We ran PBEsol+DMFT at 600 K with J = 0.58 eV and a fixed double counting on MoCrAl2Ge2 (space group No. 5) (j: 0.58, double counting: fixed, bands: pbesol, kelvin: 600) and found that its minimum of the magnetic-ion character at the VBM and at the CBM (DMFT, 0 if gapless or if the gap is set by a wide band) is 0.00 %. When Mn2RuP3 (space group No. 62) (double counting: fixed, bands: r2scan, kelvin: 600) is calculated with r²SCAN+DMFT at 600 K with a fixed double counting, paramagnetic, the Eg (DMFT, paramagnetic) is 0.0 eV, the maximum persistent local moment μ_loc (one Cartesian component, paramagnetic DMFT) is 1.23 μB and the max. local √⟨m_z²⟩ (DMFT) is 2.19 μB. When SnGe2 (space group P42/ncm) is calculated with r2SCAN meta-GGA, the theoretical density is 5.35 g/cm^3, the energy relative to the most stable decomposition products is 119 meV atom⁻¹, the cohesion energy is 3.55 eV per atom and the DOS at EF is 0.04 per eV per atom. When CoInF7 (space group P4/nmm) is calculated with r²SCAN+U+rVV10, the theoretical direct gap Eg^dir is 1.87 eV.